{"formula": "rutile SnO2", "case": "Pt in an interstitial position, in the growth that favours it most, with chemical potentials relative to the elements of 0 eV for Pt", "xc": "r2SCAN with HSE06 band edges", "remark": "a lower state may be missing; not checked against measurements", "defect formation energy of the +2 charge state for E_F at the valence band edge [eV]": 0.41}
{"formula": "MgAl2O4 spinel", "sg": "Fd-3m, cubic", "case": "C substituting for Mg, in the growth that favours it most, with chemical potentials relative to the elements of 0 eV for C and -3.85 eV for Mg", "xc": "r2SCAN with HSE06 band edges", "remark": "not checked against measurements", "defect formation energy of the +2 charge state for E_F at the valence band edge [eV]": -3.13, "defect formation energy of the +1 charge state for E_F at the valence band edge [eV]": 1.41, "defect formation energy of the 0 charge state for E_F at the valence band edge [eV]": 5.88, "defect formation energy of the -1 charge state for E_F at the valence band edge [eV]": 11.10, "defect formation energy of the -2 charge state for E_F at the valence band edge [eV]": 16.77, "formation energy (E_F = E_g/2) [eV]": 4.05}
{"formula": "cuprite (Cu2O)", "case": "Zn in an interstitial position, in the growth that favours it most, with chemical potentials relative to the elements of -1.71 eV for Zn", "xc": "r2SCAN with HSE06 band edges", "remark": "a lower state may be missing; not checked against measurements", "defect formation energy of the +1 charge state for E_F at the valence band edge [eV]": 2.65, "defect formation energy of the 0 charge state for E_F at the valence band edge [eV]": 3.69, "formation energy (E_F = E_g/2) [eV]": 3.67}
{"formula": "wurtzite AlN", "case": "Ni substituting for Al, in the growth that favours it most, with chemical potentials relative to the elements of 0 eV for Ni and -2.23 eV for Al", "xc": "r2SCAN with HSE06 band edges", "remark": "the defect may not keep this charge in a larger cell; an unsure finite-size correction; not checked against measurements", "defect formation energy of the +3 charge state for E_F at the valence band edge [eV]": 2.44}
{"formula": "cubic diamond (C)", "case": "Ti in an interstitial position, in the growth that favours it most, with chemical potentials relative to the elements of -2.09 eV for Ti", "xc": "r2SCAN with HSE06 band edges", "remark": "a lower state may be missing; not checked against measurements", "defect formation energy of the -2 charge state for E_F at the valence band edge [eV]": 27.38}
{"formula": "rhombohedral LiNbO3", "sg": "R3c, rhombohedral", "case": "Ru substituting for Li, in the growth that favours it most, with chemical potentials relative to the elements of 0 eV for Ru and -2.89 eV for Li", "xc": "r2SCAN with HSE06 band edges", "remark": "an unsure finite-size correction; not checked against measurements", "defect formation energy of the +7 charge state for E_F at the valence band edge [eV]": -12.54, "defect formation energy of the +6 charge state for E_F at the valence band edge [eV]": -11.91, "defect formation energy of the +5 charge state for E_F at the valence band edge [eV]": -11.15, "defect formation energy of the +4 charge state for E_F at the valence band edge [eV]": -10.25}
{"formula": "alpha-As2Se3", "case": "B substituting for As, on the 4e site with 3 Se neighbours at a mean 2.42 Å, in the growth that favours it most, with chemical potentials relative to the elements of -0.44 eV for B and -0.29 eV for As", "xc": "r2SCAN+rVV10 with HSE06 band edges", "remark": "a lower state may be missing; not checked against measurements", "defect formation energy of the -1 charge state for E_F at the valence band edge [eV]": 3.44, "defect formation energy of the -2 charge state for E_F at the valence band edge [eV]": 4.82}
{"formula": "sinoite (Si2ON2)", "case": "Cl substituting for N, in the growth that favours it most, with chemical potentials relative to the elements of -1.8 eV for Cl and -2.3 eV for N", "xc": "r2SCAN with HSE06 band edges", "remark": "not converged with the cell's size; an unsure finite-size correction; not checked against measurements", "defect formation energy of the -3 charge state for E_F at the valence band edge [eV]": 20.70}
{"formula": "3C-SiC", "sg": "F-43m", "case": "Ti on C's site, in the growth that favours it most, with chemical potentials relative to the elements of -1.56 eV for Ti and -0.54 eV for C", "xc": "r2SCAN with HSE06 band edges", "remark": "an unsure finite-size correction; not checked against measurements", "defect formation energy of the +3 charge state for E_F at the valence band edge [eV]": 4.42}
{"formula": "gamma-InSe", "case": "I substituting for Se, on the 3a site with 3 In neighbours at a mean 2.65 Å, in the growth that favours it most, with chemical potentials relative to the elements of -1.06 eV for I and -1.31 eV for Se", "xc": "r2SCAN+rVV10 with HSE06 band edges + a hydrogenic model with r2SCAN's band mass", "remark": "not checked against measurements", "defect formation energy of the 0 charge state for E_F at the valence band edge [eV]": 1.21}
{"formula": "bixbyite Dy2O3", "case": "Zr substituting for Dy, on the 8a site with 6 O neighbours at a mean 2.28 Å, in the growth that favours it most, with chemical potentials relative to the elements of -0.18 eV for Zr and -1.01 eV for Dy", "xc": "r2SCAN with HSE06 band edges", "remark": "the guest's 4f shell is frozen; not checked against measurements", "defect formation energy of the +1 charge state for E_F at the valence band edge [eV]": -4.35, "defect formation energy of the -1 charge state for E_F at the valence band edge [eV]": 5.99, "formation energy (E_F = E_g/2) [eV]": -1.63}
{"formula": "macedonite (PbTiO3)", "case": "W in an interstitial position, in the growth that favours it most, with chemical potentials relative to the elements of -1.73 eV for W", "xc": "r2SCAN with HSE06 band edges", "remark": "a lower state may be missing; an unsure finite-size correction; not checked against measurements", "defect formation energy of the +4 charge state for E_F at the valence band edge [eV]": -2.14}
{"formula": "tetragonal perovskite BaTiO3", "case": "Cu substituting for Ti, in the growth that favours it most, with chemical potentials relative to the elements of -0.47 eV for Cu and -8.88 eV for Ti", "xc": "r2SCAN with HSE06 band edges", "remark": "the perfect host is probably unstable at 0 K; not checked against measurements", "defect formation energy of the -1 charge state for E_F at the valence band edge [eV]": 2.43, "defect formation energy of the -2 charge state for E_F at the valence band edge [eV]": 3.62, "defect formation energy of the -3 charge state for E_F at the valence band edge [eV]": 6.22, "formation energy (E_F = E_g/2) [eV]": 0.31}
{"formula": "CuAu-ordered Ga0.5Al0.5As", "sg": "P-4m2, tetragonal", "case": "Mn substituting for Ga, an ordered alloy, in the growth that favours it most, with chemical potentials relative to the elements of -0.51 eV for Mn and -0.39 eV for Ga", "xc": "r2SCAN with HSE06 band edges", "remark": "the defect may not keep this charge in a larger cell; not checked against measurements", "defect formation energy of the -2 charge state for E_F at the valence band edge [eV]": 4.21}
{"formula": "diamond-cubic Ge", "sg": "Fd-3m", "case": "Au on Ge's site, in the growth that favours it most, with chemical potentials relative to the elements of 0 eV for Au and 0 eV for Ge", "xc": "r2SCAN with HSE06 band edges", "remark": "an unsure finite-size correction; the defect may not keep this charge in a larger cell; not checked against measurements", "defect formation energy of the -2 charge state for E_F at the valence band edge [eV]": 2.76}
{"formula": "cubic GaSb", "case": "C in an interstitial position, with the pure elements as reservoirs", "xc": "DFT-HSE06", "remark": "an unsure finite-size correction; a lower state may be missing; not converged with the cell's size; not checked against measurements", "defect formation energy of the -1 charge state for E_F at the valence band edge [eV]": 5.53}